Calculated properties

Mg$_3$BiSb (C2/m) / PBEsol / mean nearest-neighbour (NN) distance of antimony for a coordination number of 7 2.975 Å / mean nearest-neighbour (NN) distance of bismuth for a coordination number of 7 2.995 Å
ordered Mg$_3$Sb$_{0.5}$As$_{1.5}$ (Cm) / PBEsol / mean nearest-neighbour (NN) distance of antimony for a coordination number of 7 2.881 Å / mean nearest-neighbour (NN) distance of arsenic for a coordination number of 7 2.782 Å